Simulation summary

| Formula | Symmetry | System | Theory | Result |
|---|---|---|---|---|
| WPO₅ | No. 15 | phosphorus-site sulfur, 1 of 4 replaced | DFT-PBEsol | DOS within ~0.4 eV of EF 0.420 states/eV per atom |
| Cr₂SrBa₂O₈ | No. 160 | - | DFT-PBEsol | DOS within ~0.4 eV of EF 0.391 states/eV per atom; spin polarisation near the Fermi level 97.89 %; maximum atom-resolved spin moment 0.793 μ_B |
| Cu₄AgCa₂As₃ | No. 115 | neutral copper-on-arsenic antisite (4-fold site), 30 atoms per supercell | optPBE-vdW | DOS within ~0.4 eV of EF 0.302 states/eV per atom |
| InIrSc₂O₈ | No. 65 | neutral iridium-on-scandium antisite, 24 atoms per supercell | DFT-PBEsol | DOS within ~0.4 eV of EF 0.490 states/eV per atom |
| AlHf₃CN | No. 164 | neutral hafnium self-interstitial, 48 atoms per supercell | DFT (r2SCAN) | DOS within ~0.4 eV of EF 0.329 states/eV per atom |
| FeTiBa₂O₆ | No. 225 | titanium-site molybdenum, 1 of 4 replaced | GAM | DOS within ~0.4 eV of EF 0.196 states/eV per atom; spin polarisation near the Fermi level 49.34 %; net magnetic moment of the simulation cell (spin only) 18 μ_B; maximum atom-resolved spin moment 3.785 μ_B |
| Cu₃Ni | No. 123 | neutral oxygen interstitial, 32 atoms per supercell | WC | DOS within ~0.4 eV of EF 0.735 states/eV per atom |
| Ti3ZnC2 | P63/mmc | neutral Zn vacancy, 48-atom cell | r2SCAN+D3(BJ)-ATM | DOS within ~0.4 eV of EF 0.445 states/eV per atom |
| PdTeI₂ | - | nanosheet | DFT-PBEsol | DOS within ~0.4 eV of EF 0.175 states/eV per atom |
| A15 RhNb₃ | - | rhodium-site gold, Au doping level: 25% | v2-sregTM | DOS within ~0.4 eV of EF 1.008 states/eV per atom |
| Ca2TiIr3 | P63/mmc | Mn substituting for Ti, 1 in 6 | DFT (r2SCAN) | DOS within ~0.4 eV of EF 0.650 states/eV per atom; spin polarisation near the Fermi level -2.40 %; net magnetic moment of the simulation cell (spin only) 3.665 μ_B; maximum atom-resolved spin moment 3.748 μ_B |
| AgAuBaGe₂ | No. 119 | - | r2SCAN+SOC | DOS within ~0.4 eV of EF 0.355 states/eV per atom |
| GaAu₂Y₃Mg₃ | No. 189 | - | DFT-PBEsol | DOS within ~0.4 eV of EF 0.639 states/eV per atom |
| Hf₄MgS₈ | No. 12 | sulfur-site nitrogen (site 2 of 3), 1 of 16 replaced | OFR2 | DOS within ~0.4 eV of EF 0.314 states/eV per atom |
| In3NAsSb | Imm2 | Al substituting for In (site 1 of 3), 1 in 15 | r2SCAN+SOC | DOS within ~0.4 eV of EF 0.164 states/eV per atom |
| Al₂In₂N₃Sb | No. 6 | - | DFT (r2SCAN) | DOS within ~0.4 eV of EF 0.130 states/eV per atom |